Computed values

According to r2SCAN, orthorhombic In5 La1 Ni2 in Immm has a lightness (L*) of 78, an a* (CIELAB colour) of 4, a b* value of -3 and a C* (CIELAB color) of 5.
At the r2SCAN+U level, tetragonal Ba10 Cu1 O20 Ru4 in I4/m shows a per-atom electron population of the occupied O(2p) states of 5.1 and a VBM-referenced center of mass of the occupied O 2p partial DOS of -3.38 eV.
According to r2SCAN+U, orthorhombic Co1 Cu3 O6 in Cmmm has an unscreened free-carrier plasma energy ħω_p of 2.17 eV, a lowest bare plasma energy over all polarisations of 1.56 eV, an interband transition threshold of 0.32 eV, a solar energy absorption of an opaque layer of 56 %, a daylight transmittance of a 10 nm film of 31 % and a width of the photon-energy range with hyperbolic dispersion of 0.17 eV.
At the r2SCAN level, tetragonal Co1 Ga3 Ge1 Y1 in I4mm shows a bulk elastic modulus of 97 GPa.